Within r2SCAN+U shifted to the HSE06 gap, Fe2Mo2O7(SeO3)2·H2O (C2/c) is found to have a refractive index at long wavelengths of 2.08, an electronic permittivity of 4.32, a refractive index at 589 nm of 2.16, a birefringence at long wavelengths of 0.159, a birefringence at 589 nm of 0.172 and a Abbe number of 18.